Relaxed structures from a DFT study of randomly placed Cl atoms on Co sites in CoSi2 (Fm-3m); 5.8 per 100 lattice sites, or 17% of the Co sites

They can include metastable forms, forms that only their symmetry keeps from distorting, and reference structures, such as a clean host or a free molecule. Many lattices were held, and may come from another functional. Learned potentials proposed many of the starting structures, and made any amorphous part.

A periodic cell (12 Cl, 57 Co and 138 Si atoms), relaxed in PBEsol with the lattice free:
207
Lattice="5.4948 -8.0494 8.1516 -10.985 -8.0244 -2.6953 8.285 -8.048 -10.8963" pbc="T T T"
Co -2.559 -16.002 -13.523
Si -0.986 -14.934 -12.399
Cl -2.385 -13.282 -11.094
Co 2.801 -13.356 -10.886
Co 0.147 -16.018 -10.785
Si 7.517 -9.773 -9.924
Si 3.597 -9.579 -9.754
Si 1.388 -17.522 -9.645
Si -1.202 -17.426 -9.505
Si 1.496 -14.64 -9.513
Si 1.357 -12.067 -9.495
Si -1.152 -11.948 -9.394
Si -1.154 -14.925 -9.293
Si 3.857 -12.024 -9.272
Si 7.217 -12.043 -9.333
Cl 5.644 -9.144 -9.012
Co -2.77 -10.872 -8.252
Co -3.036 -15.676 -8.241
Co 0.137 -18.67 -8.106
Co 5.552 -13.093 -8.145
Co 2.61 -10.652 -8.063
Co 8.482 -10.664 -8.057
Co -0.026 -13.465 -8.031
Cl -5.936 -13.049 -8.048
Si 1.859 -17.351 -7.167
Si 4.168 -7.005 -7.19
Si 1.843 -14.85 -7.148
Si 6.577 -6.681 -7.09
Si -1.442 -17.314 -7.024
Si -1.034 -11.775 -6.961
Si -1.393 -9.316 -6.892
Si 1.434 -20.119 -6.823
Si 1.425 -12.077 -6.763
Si 9.756 -12.079 -6.752
Si -4.226 -11.925 -6.842
Si 1.393 -9.174 -6.805
Si 4.117 -20.224 -6.746
Si -1.395 -14.909 -6.676
Si 6.869 -14.576 -6.701
Si 4.297 -14.474 -6.722
Si 4.137 -11.919 -6.74
Si 6.985 -11.943 -6.746
Si 3.927 -9.35 -6.671
Si 7.159 -9.411 -6.7
Si 4.245 -17.563 -6.562
Si -7.223 -11.809 -6.532
Si -4.298 -14.864 -6.421
Co -5.587 -10.656 -5.503
Co 0.165 -10.536 -5.522
Co 5.529 -10.544 -5.484
Co -2.78 -8.076 -5.532
Co 2.788 -18.811 -5.368
Co 5.428 -15.983 -5.441
Co 2.76 -13.411 -5.446
Co 8.298 -13.303 -5.397
Co 2.752 -7.777 -5.424
Cl -2.356 -12.353 -5.34
Cl 0.317 -16.378 -5.003
Si -4.868 -12.517 -4.537
Si 1.206 -19.974 -4.3
Si 4.4 -19.924 -4.277
Si 1.495 -11.963 -4.257
Si -4.315 -9.179 -4.313
Si -1.265 -9.203 -4.339
Si 9.378 -17.222 -4.217
Si 6.89 -11.959 -4.165
Si 6.953 -9.337 -4.213
Si 1.421 -9.196 -4.193
Si -4.14 -6.67 -4.17
Si -1.441 -6.628 -4.187
Si 6.784 -17.375 -4.079
Si 9.606 -14.675 -4.09
Si 12.452 -14.725 -4.08
Si 6.856 -14.647 -4.102
Si 4.192 -11.989 -4.145
Si 9.762 -12.041 -4.103
Si -9.529 -9.33 -4.072
Si -6.921 -9.348 -4.077
Si 4.024 -9.341 -4.146
Si 1.259 -6.588 -4.089
Si 6.904 -20.07 -4.042
Si 4.18 -17.319 -4.006
Si 4.169 -14.67 -4.03
Si -1.515 -14.597 -4.029
Si 1.253 -3.97 -4.041
Si -3.925 -14.588 -3.928
Si 1.603 -14.522 -3.87
Si -7.085 -12.062 -3.94
Si -1.397 -17.623 -3.838
Si 1.689 -17.621 -3.781
Si -0.863 -11.578 -3.821
Si 4.137 -7.007 -3.599
Cl -3.559 -11.427 -3.008
Co 8.138 -16.033 -2.765
Co -0.051 -13.363 -2.796
Co 5.535 -13.283 -2.751
Co 2.703 -10.689 -2.841
Co 8.391 -10.655 -2.817
Co -5.465 -8.059 -2.755
Co -0.127 -8 -2.771
Co -2.81 -5.368 -2.809
Co 0.07 -18.858 -2.691
Co 5.494 -18.76 -2.699
Co -2.639 -16.117 -2.679
Co -5.685 -13.615 -2.696
Co 11.053 -13.523 -2.66
Co 2.598 -5.308 -2.685
Co 2.789 -16.027 -2.64
Co -8.229 -10.683 -2.65
Si -1.731 -9.67 -2.021
Si 7.411 -8.901 -1.884
Si 1.574 -12.283 -1.673
Si 7.168 -12.2 -1.659
Si 1.398 -9.145 -1.693
Si -4.379 -4.184 -1.612
Si -1.189 -4.149 -1.58
Si 9.46 -14.722 -1.477
Si 4.016 -12.151 -1.528
Si -1.394 -6.576 -1.489
Si 1.398 -20.176 -1.443
Si 12.401 -14.833 -1.422
Si 4.168 -14.696 -1.357
Si 6.796 -14.707 -1.377
Si -1.468 -12.155 -1.391
Si 9.658 -12.127 -1.443
Si -6.798 -9.368 -1.379
Si -4.14 -9.257 -1.354
Si -6.757 -6.685 -1.365
Si -4.06 -6.728 -1.425
Si -1.301 -17.405 -1.274
Si 1.391 -17.415 -1.308
Si 4.102 -17.385 -1.342
Si 6.702 -17.356 -1.332
Si -4.162 -14.786 -1.343
Si -1.331 -14.761 -1.328
Si 1.369 -14.766 -1.305
Si -6.92 -12.087 -1.312
Si 1.21 -6.645 -1.339
Si 1.329 -3.944 -1.289
Si -9.393 -9.366 -1.241
Cl 5.331 -8.818 -1.236
Si 3.706 -6.688 -1.214
Si -4.434 -12.338 -1.14
Si 3.494 -9.905 -0.86
Cl -2.816 -3.101 -0.452
Cl 0.346 -11.1 -0.204
Co 0.032 -16.075 -0.016
Co 5.459 -16.014 -0.005
Co -2.755 -13.372 -0.029
Co 2.78 -13.367 -0.023
Co 8.287 -13.422 -0.033
Cl 6.116 -11.084 -0.009
Co -5.419 -10.706 -0.017
Co -0.039 -5.326 0.004
Cl -1.469 -8.803 0.11
Co 2.431 -8.154 0.077
Si -3.569 -6.074 0.868
Si 9.425 -11.878 1.145
Si 1.355 -17.426 1.287
Si -1.405 -17.334 1.338
Si -1.375 -14.768 1.331
Si 1.372 -14.749 1.322
Si 4.095 -14.71 1.335
Si 6.802 -14.687 1.327
Si -4.172 -14.788 1.356
Si -4.121 -12.204 1.435
Si -6.868 -12.082 1.38
Si 3.956 -6.811 1.4
Si 1.456 -4.045 1.417
Si 3.94 -12.049 1.497
Si 3.907 -9.402 1.511
Si 7.054 -9.209 1.529
Si 1.315 -6.665 1.456
Si 7.063 -12.272 1.6
Si -1.595 -12.215 1.605
Si 1.498 -12.235 1.562
Si -1.223 -6.429 1.599
Si 1.315 -9.235 1.73
Si -4.584 -9.863 1.857
Cl -3.678 -7.967 1.873
Si -1.018 -9.796 1.958
Co -2.745 -16.041 2.701
Co -5.515 -13.43 2.737
Co -0.022 -13.402 2.673
Co 5.418 -13.313 2.682
Co 8.206 -10.685 2.708
Co 5.438 -8.123 2.65
Co 2.613 -10.719 2.845
Co 2.762 -5.395 2.769
Co -2.827 -10.83 2.904
Co -0.086 -7.879 2.948
Si -4.071 -14.724 4.046
Si -1.351 -14.737 4.068
Si 1.258 -12.028 4.097
Si 4.06 -12.017 4.08
Si 4.061 -9.375 4.127
Si 6.851 -9.371 4.104
Si 4.098 -6.75 4.109
Si -1.364 -12.116 4.157
Si 1.349 -9.317 4.209
Si 1.398 -6.645 4.198
Si -1.466 -9.283 4.257
Co 5.49 -10.67 5.445
Co -2.688 -13.424 5.484
Co -0.089 -10.671 5.465
Co 2.745 -8.056 5.581
Si 4.379 -9.177 6.693

A periodic cell (12 Cl, 57 Co and 138 Si atoms), relaxed in PBEsol with the lattice free:
207
Lattice="8.1017 8.2072 -5.4579 -10.781 8.2992 -2.5583 -0.1731 8.3203 13.5545" pbc="T T T"
Cl -2.867 15.97 -7.663
Si -1.153 14.956 -6.423
Si -4.32 14.914 -6.35
Co -0.098 11.02 -5.385
Co -2.684 13.866 -5.157
Si 3.975 6.84 -4.096
Si 1.243 9.643 -4.062
Si 6.668 9.604 -4.145
Si 1.24 12.392 -4.092
Si -3.941 9.673 -4.01
Si -1.344 12.417 -3.99
Si -6.647 12.463 -4.021
Si 1.345 15.209 -4.007
Si 3.816 9.436 -3.875
Si -1.368 9.643 -3.949
Si -6.503 9.912 -3.913
Si -3.979 12.421 -3.937
Si -4.017 15.217 -3.879
Si -1.319 15.215 -3.929
Si 3.74 12.64 -3.675
Co -5.489 8.308 -2.767
Co 5.358 8.281 -2.765
Co 2.724 5.51 -2.72
Co -8.022 11.009 -2.741
Co 2.634 10.967 -2.69
Co 0.021 13.83 -2.661
Co -0.073 8.248 -2.622
Co -2.628 11.041 -2.566
Co -5.334 13.798 -2.642
Co -2.646 16.554 -2.597
Si -4.318 9.95 -1.586
Si 1.489 12.572 -1.558
Si -1.244 4.148 -1.509
Si -4.31 6.756 -1.525
Si 1.339 6.788 -1.487
Si 1.532 9.368 -1.549
Si -1.493 12.643 -1.496
Si 1.408 4.12 -1.438
Si -4.209 4.331 -1.381
Si -1.252 6.719 -1.402
Si 4.075 6.867 -1.399
Si 6.762 9.54 -1.378
Si -6.632 12.335 -1.387
Si -6.765 6.983 -1.271
Si -1.3 9.614 -1.293
Si 4.076 9.59 -1.323
Si -6.757 9.665 -1.256
Si -9.29 9.783 -1.255
Si -3.971 15.154 -1.279
Si -1.288 15.222 -1.302
Si 1.331 15.18 -1.263
Si -4.001 17.869 -1.276
Si -1.323 17.865 -1.27
Si 3.99 12.248 -1.204
Si -4.037 12.489 -1.245
Cl -3.267 8.412 -0.435
Cl 0.267 11.112 -0.32
Co -7.936 13.576 -0.095
Co -0.038 5.457 -0.003
Co 2.656 8.219 -0.026
Co 5.401 10.935 0.006
Co -5.337 16.504 0.014
Co -5.441 5.62 0.104
Co -8.095 8.344 0.064
Co -5.366 11.039 0.061
Co 2.593 13.589 0.074
Co -2.561 13.759 0.105
Co -2.713 19.291 0.078
Co 0.103 16.521 0.186
Cl -2.993 3.344 0.491
Si 1.635 6.549 0.921
Si 1.418 4.011 1.144
Si -9.106 11.996 1.106
Si -6.414 14.791 1.076
Si 4.143 6.851 1.192
Si -1.509 15.384 1.23
Si -1.583 6.88 1.279
Si 4.039 9.524 1.282
Si 1.135 18.207 1.251
Si -1.13 9.305 1.433
Si 1.353 9.398 1.435
Si -6.716 9.623 1.431
Si 3.966 12.143 1.394
Si -1.317 12.333 1.373
Si -3.975 12.407 1.41
Si -4.013 15.116 1.401
Si -4.072 17.925 1.358
Si -1.418 17.964 1.367
Si -1.487 20.709 1.429
Si -4.053 6.806 1.549
Si -9.445 9.596 1.476
Si 6.529 12.236 1.535
Si -6.657 12.303 1.458
Si 1.235 14.998 1.534
Si -4.186 9.84 1.554
Si -1.064 4.447 1.675
Si 1.176 12.545 1.773
Si 3.558 14.552 1.868
Co -0.033 2.648 2.537
Co -2.493 10.877 2.603
Co 2.58 10.795 2.709
Co -5.348 13.715 2.743
Co -2.798 16.558 2.706
Co -5.286 8.297 2.816
Co -8.038 10.93 2.805
Co 5.285 13.633 2.836
Co -0.104 19.385 2.785
Co -2.903 22 2.87
Co -2.617 5.543 3.021
Cl 1.134 6.651 3.075
Cl 2.641 17.101 3.127
Cl -0.766 13.957 3.374
Si 4.206 9.719 3.795
Si -1.288 17.791 3.838
Si -4.42 17.664 3.868
Si -1.527 3.841 3.964
Si -4.136 9.914 4.028
Si 6.611 15.177 4.048
Si -1.35 20.883 4.008
Si -4.287 6.667 4.079
Si -6.723 9.631 4.138
Si 3.89 12.334 4.13
Si 6.655 12.251 4.071
Si -6.786 12.406 4.072
Si -4.152 12.486 4.143
Si -4.191 15.146 4.098
Si -4.397 20.797 4.075
Si 1.115 9.865 4.162
Si 1.387 12.344 4.157
Si -6.675 14.959 4.212
Si 1.236 15.263 4.166
Si -9.294 12.175 4.316
Si 4.112 14.955 4.276
Si -1.683 9.599 4.426
Si -1.73 12.194 4.364
Si 1.033 18.273 4.393
Si -1.816 15.51 4.474
Si -1.786 7.133 4.559
Si 0.421 7.777 4.867
Cl 3.137 7.751 4.947
Cl 0.347 4.842 5.047
Cl -2.801 18.953 5.175
Co 5.21 10.943 5.386
Co -8.249 13.863 5.417
Co 2.492 13.89 5.406
Co -5.575 16.56 5.431
Co -5.48 11.157 5.478
Co -0.131 11.171 5.482
Co 5.265 16.593 5.478
Co -0.156 16.655 5.467
Co -2.928 13.85 5.592
Co 2.552 19.383 5.602
Co -0.252 22.061 5.55
Cl -4.116 8.148 6.202
Si -3.743 10.255 6.508
Si 6.384 14.989 6.552
Si -6.598 18.388 6.557
Si 3.835 12.47 6.725
Si -6.812 15.056 6.736
Si 3.786 17.812 6.74
Si 1.29 9.749 6.789
Si 3.768 9.801 6.779
Si -6.88 12.513 6.825
Si 1.153 12.588 6.83
Si 1.161 15.23 6.83
Si 3.815 15.197 6.841
Si -1.396 6.629 6.922
Si -1.464 12.547 6.903
Si -9.656 15.082 6.911
Si -4.243 15.2 6.868
Si -1.508 15.18 6.906
Si 1.187 17.995 6.897
Si 1.123 20.737 6.882
Si -4.105 20.838 6.93
Si 1.035 6.894 6.953
Si -1.353 9.918 6.972
Si -4.269 12.623 6.957
Si -4.334 17.734 6.998
Si -1.349 17.767 7.044
Si -1.597 20.818 6.968
Cl -7.871 17.17 7.816
Co 2.507 11.247 8.115
Co 5.206 13.782 8.09
Co -5.362 19.395 8.145
Co -0.144 8.374 8.198
Co -5.643 13.907 8.248
Co -0.158 13.912 8.208
Co -2.861 16.587 8.181
Co 2.517 16.609 8.163
Co -2.824 11.21 8.262
Si 1.001 9.987 9.279
Si -9.377 15.359 9.303
Si -1.498 9.711 9.548
Si 1.2 12.546 9.486
Si 3.864 12.534 9.49
Si -4.248 12.56 9.536
Si -1.474 12.555 9.534
Si -1.554 15.209 9.545
Si 1.165 15.234 9.502
Si -4.218 15.259 9.51
Si -6.869 12.563 9.658
Si -6.941 15.119 9.672
Si -3.97 10.055 9.811
Co -0.105 11.074 10.819
Co -2.929 13.854 10.934
Si 0.985 9.667 12.294
Si -1.611 9.937 12.296

A periodic cell (12 Cl, 57 Co and 138 Si atoms), relaxed in PBEsol with the lattice free:
207
Lattice="10.7181 -2.7933 8.3352 2.5871 13.5009 -0.0307 -5.3743 2.7099 13.8837" pbc="T T T"
Cl 2.465 12.686 0.176
Si 1.163 1.542 1.133
Si 1.37 4.049 1.119
Si 1.212 6.732 1.438
Si 1.214 9.375 1.419
Si 4.11 11.894 1.636
Co 2.554 0.107 2.673
Co 2.562 5.313 2.724
Co 5.329 8.011 2.791
Co 2.585 10.699 2.843
Cl -0.008 2.826 3.284
Si 4.021 4.01 4.149
Si 3.989 6.644 4.088
Si 6.712 6.656 4.057
Si 1.226 6.753 4.05
Si 1.253 9.334 4.094
Si 4.001 9.356 4.129
Si 6.668 9.4 4.117
Si 3.951 12.055 4.149
Si 6.608 12.161 4.114
Si 4.045 1.352 4.174
Si 1.292 12.021 4.194
Si -1.492 1.137 4.378
Si 1.508 1.132 4.355
Si 1.477 4.247 4.393
Co 2.671 7.989 5.419
Co 8.003 8.041 5.426
Co 5.342 10.733 5.425
Co 5.353 -0.005 5.477
Co 2.663 2.695 5.511
Co 5.38 5.334 5.479
Co -0.159 10.643 5.546
Co 2.593 13.432 5.485
Co -0.094 5.443 5.565
Si 1.552 6.479 6.618
Si 6.531 6.885 6.63
Si 9.492 6.893 6.626
Si 1.492 9.54 6.565
Si 6.497 3.781 6.651
Si 9.543 3.757 6.714
Si 4.037 12.063 6.692
Si 4.058 1.362 6.848
Si 4.001 3.992 6.845
Si -1.615 6.682 6.81
Si 4.042 6.669 6.79
Si 4.077 9.31 6.795
Si 6.659 9.437 6.806
Si 9.197 9.441 6.818
Si 1.209 12.101 6.797
Si 6.633 12.13 6.785
Si 6.624 -1.397 6.861
Si 6.672 1.242 6.885
Si -1.322 1.267 6.924
Si 1.314 1.367 6.858
Si 1.298 3.993 6.937
Si 9.279 1.23 6.98
Si -1.339 4.048 6.961
Cl 8.192 5.321 7.777
Co 2.689 10.674 8.006
Co 2.725 0.031 8.139
Co 2.737 5.313 8.21
Cl 0.703 7.72 8.203
Co 7.923 10.734 8.213
Co 7.924 -0.099 8.279
Co -0.064 2.711 8.273
Co 5.428 2.696 8.303
Co 5.547 7.956 8.315
Co 10.535 7.956 8.299
Co -0.156 13.471 8.286
Co 10.526 2.688 8.385
Si 3.602 12.491 9.036
Si 1.3 12.098 9.23
Si 3.858 6.967 9.303
Si 1.459 1.466 9.388
Si 3.826 3.751 9.446
Si -1.384 9.148 9.383
Si 9.507 9.68 9.352
Si 6.647 12.176 9.411
Si -1.567 1.549 9.484
Si 3.907 9.424 9.461
Si 9.365 -1.295 9.618
Si 6.605 1.238 9.641
Si 4.023 1.255 9.605
Si 9.179 1.299 9.581
Si 1.319 4.046 9.62
Si 6.636 -1.388 9.691
Si -1.343 4.089 9.689
Si 9.292 6.609 9.709
Si 6.667 4.007 9.802
Si -1.429 6.715 9.773
Si 6.242 9.785 9.757
Si 9.29 3.805 9.921
Si 6.816 6.53 9.866
Si 1.33 9.845 9.855
Si 1.606 6.636 9.975
Si 11.75 9.054 10.003
Co 2.577 2.585 11.024
Co 0.106 5.435 11.006
Cl 4.301 5.668 11.033
Cl 8.541 8.522 11.014
Co 10.76 10.818 11.03
Cl 4.224 11.932 11.038
Co 5.222 -0.149 11.069
Co 10.511 5.309 11.102
Cl 2.047 13.917 11.11
Co 7.944 2.477 11.184
Co -2.707 2.767 11.17
Co 2.525 8.418 11.169
Cl -0.761 11.181 11.182
Co -2.673 8.136 11.253
Si 6.78 0.947 12.22
Si -1.015 3.836 12.212
Si -1.271 14.689 12.225
Si 3.816 1.132 12.269
Si 6.459 4.033 12.253
Si -1.055 6.981 12.269
Si 6.286 9.829 12.253
Si 6.8 6.74 12.371
Si 9.225 12.02 12.422
Si -4.237 3.923 12.545
Si 9.232 3.919 12.522
Si 1.437 4.101 12.47
Si 9.224 6.439 12.649
Si 1.361 6.764 12.571
Si 4 3.594 12.71
Si 3.778 7.091 12.707
Si 9.544 9.538 12.715
Si 1.353 9.596 12.744
Si 3.923 9.573 12.674
Si 6.665 12.148 12.681
Si 9.119 1.411 12.793
Si -1.517 1.533 12.843
Si 1.484 1.48 12.811
Si -1.684 12.359 12.822
Si -1.57 9.315 12.862
Si 1.283 11.998 13.026
Si 3.623 12.428 13.095
Cl -2.027 5.35 13.491
Co 5.477 8.157 13.63
Co 8.049 -0.209 13.915
Co 7.66 5.109 13.866
Co 2.704 5.42 13.908
Co 0.004 8.135 13.931
Co 7.993 10.685 13.856
Co 0.046 2.718 13.956
Co -2.805 10.799 14.004
Co -0.109 13.486 13.954
Co 5.327 13.515 13.999
Cl 5.726 1.839 14.13
Co 2.756 10.736 14.231
Si 6.596 6.798 15.034
Si 3.98 3.94 15.138
Si 9.14 6.483 15.182
Si 4.124 6.743 15.187
Si 9.259 9.275 15.233
Si 6.666 9.379 15.233
Si 6.507 3.905 15.315
Si 1.404 4.068 15.314
Si 1.36 6.719 15.266
Si 4.092 9.315 15.285
Si 6.672 12.04 15.293
Si 9.252 11.977 15.255
Si 1.301 14.811 15.343
Si 1.354 1.388 15.399
Si 1.353 9.372 15.386
Si -1.415 9.469 15.366
Si -1.423 12.06 15.398
Si -1.161 3.863 15.496
Si -1.201 6.947 15.472
Si 1.291 12.121 15.452
Si 4.039 12.163 15.492
Si 3.876 1.093 15.604
Si 6.972 0.913 15.663
Co -0.034 5.406 16.621
Co 7.931 7.912 16.596
Co 2.767 7.957 16.64
Co 7.972 2.634 16.733
Co 2.801 2.714 16.684
Co 5.344 10.71 16.652
Co 2.614 13.548 16.699
Co 5.361 -0.136 16.79
Cl 5.644 5.252 17.184
Si 9.034 9.521 17.783
Si 1.298 4.023 17.989
Si 1.313 6.689 17.976
Si 3.987 9.431 17.977
Si 6.593 9.399 18.005
Si 3.947 12.138 18.003
Si 6.565 12.072 18.045
Si 1.362 1.362 18.069
Si 9.252 12.047 18.055
Si 4.024 1.226 18.152
Si 6.634 1.222 18.185
Si 3.839 6.871 18.205
Si 3.858 3.769 18.309
Si 6.969 6.9 18.345
Si 6.872 3.744 18.416
Co 2.666 5.324 19.389
Co 5.365 8.028 19.412
Co 7.878 10.747 19.443
Co 5.223 13.452 19.418
Co 5.357 2.619 19.568
Si 6.333 11.894 20.581
Si 3.894 1.293 20.817
Si 6.502 4.152 20.885
Si 6.625 6.728 20.92
Si 6.598 9.334 20.879
